Simulation summary

formula & symmetry & system & method & surface energy [J/m2] \\
\hline
Ge3N4 & P31c & (10-12) surface & DFT (r2SCAN) & 2.17 \\